{"compound": "Nb₄MoSi₃", "space_group": "C2/c", "system": "Cr substituting for Mo (Cr_Mo), 1 out of 4", "method": "r2SCAN+rVV10", "substitution energy E_sub [eV]": 0.5}
{"compound": "M-YNbO₄", "system": "Re substituting for Y (Re_Y), 1 out of 8", "method": "r²SCAN", "substitution energy E_sub [eV]": 10.4}
{"compound": "Zr₆NO", "space_group": "P3̄1c", "system": "B substituting for O (B_O), 1 out of 4", "method": "LDA", "remark": "doubtful: it includes the strain energy of another functional's geometry", "substitution energy E_sub [eV]": 6.1}
{"compound": "MnRh₄AuGa₂", "space_group": "P4/mmm", "system": "Al substituting for Ga (Al_Ga) (next to 4 Au and 8 Rh), 1 out of 8", "method": "r²SCAN", "remark": "doubtful: it includes the strain energy of another functional's geometry", "substitution energy E_sub [eV]": -0.7}
{"compound": "Ba₅V₅O₁₄", "space_group": "P3̄m1", "system": "Nb substituting for vanadium (Nb_V) (site 2 of 3), 1 out of 5", "method": "r²SCAN", "remark": "doubtful: the run may have ended in a false, metastable or unconverged electronic or spin state", "substitution energy E_sub [eV]": 0.5}
{"compound": "Fr₂KCdF₆", "space_group": "I4/m", "system": "O substituting for F (O_F) (site 1 of 2), 1 out of 18", "method": "r²SCAN", "substitution energy E_sub [eV]": 3.9}
{"compound": "Ge₃SiC", "space_group": "C2/m", "system": "B substituting for C (B_C), 1 out of 6", "method": "LDA", "remark": "doubtful: it includes the strain energy of another functional's geometry", "substitution energy E_sub [eV]": -1.6}
{"compound": "GdIr2Si2", "space_group": "I4/mmm", "system": "As substituting for Si, 1 in 10", "method": "PBEsol", "remark": "not the ground state", "substitution energy E_sub [eV]": 1.0}
{"compound": "VMo₂NbSe₈", "space_group": "P6̄m2", "system": "P substituting for Se (P_Se) (site 4 of 4), 1 out of 24", "method": "HSE06+D3(BJ)", "remark": "doubtful", "substitution energy E_sub [eV]": 1.5}
{"compound": "fcc Zr", "system": "Ti substitutional (Ti_Zr), 1 out of 27", "method": "rMS-RPBEl", "remark": "doubtful: it includes the strain energy of another functional's geometry", "substitution energy E_sub [eV]": 0.2}
{"compound": "ZrNbV₂Ge₂", "space_group": "P4mm", "system": "Cr substituting for Nb (Cr_Nb), 1 out of 4", "method": "PBEsol", "substitution energy E_sub [eV]": 1.8}
{"compound": "MgZrRh", "space_group": "P4/nmm", "system": "Ag substituting for Mg (Ag_Mg), 1 out of 18", "method": "HSE06", "substitution energy E_sub [eV]": 0.5}
{"compound": "MgTiTa₂O₈", "space_group": "C2", "system": "Nb substituting for Ti (Nb_Ti), 1 out of 4", "method": "HSE06", "remark": "doubtful: it includes the strain energy of another functional's geometry", "substitution energy E_sub [eV]": 2.2}
{"compound": "Hf₂ZrTiS₈", "space_group": "P1", "system": "N substituting for S (N_S) (site 8 of 8), 1 out of 16", "method": "HSE06+D3(BJ)", "remark": "doubtful: it includes the strain energy of another functional's geometry", "substitution energy E_sub [eV]": 2.2}
{"compound": "Y3RhSi3", "space_group": "P-1", "system": "Pt substituting for Rh, 1 in 4", "method": "SOGGA11", "substitution energy E_sub [eV]": -0.3}
{"compound": "NiAs-type PtSn", "space_group": "P6₃/mmc", "system": "Co substituting for Sn (Co_Sn), 1 out of 16", "method": "r²SCAN", "substitution energy E_sub [eV]": 1.9}
{"compound": "double perovskite Ba₂YOsO₆", "system": "Zr substituting for Y (Zr_Y), 1 out of 4", "method": "r²SCAN", "remark": "not the ground state", "substitution energy E_sub [eV]": 0.0}
{"compound": "LaPd4Al", "space_group": "Cmmm", "system": "Ba substituting for La, 1 in 6", "method": "PET-OMAD-S (machine-learned potential)", "substitution energy E_sub [eV]": 1.0}
{"compound": "In₂Ga₂AlN₅", "space_group": "Cm", "system": "As substituting for N (As_N) (next to 2 Ga and 2 In), 1 out of 25", "method": "HSE06", "substitution energy E_sub [eV]": 2.4}
{"compound": "6H-ZnS", "system": "Be substituting for Zn (Be_Zn) (site 2 of 3), 1 out of 18", "method": "PBEsol", "substitution energy E_sub [eV]": -0.4}
{"compound": "La12In3Ga", "space_group": "P4/mmm", "system": "Zr substituting for La (site 3 of 5), 1 in 24", "method": "r²SCAN", "substitution energy E_sub [eV]": 0.6}
{"compound": "Ga8Te3Se4S", "space_group": "P1", "system": "Bi substituting for Se (site 3 of 4), 1 in 8", "method": "LDA", "remark": "doubtful: it includes the strain energy of another functional's geometry", "substitution energy E_sub [eV]": 1.9}
{"compound": "alpha-Sn", "space_group": "Fd3̄m", "system": "Lu substitutional (Lu_Sn), 1 out of 32", "method": "SG4", "remark": "doubtful: it includes the strain energy of another functional's geometry", "substitution energy E_sub [eV]": 1.1}
{"compound": "Mg₂La", "space_group": "P6₃/mmc", "system": "Al substituting for Mg (Al_Mg) (site 1 of 2), 1 out of 24", "method": "r2SCAN-L", "remark": "doubtful: it includes the strain energy of another functional's geometry", "substitution energy E_sub [eV]": -0.4}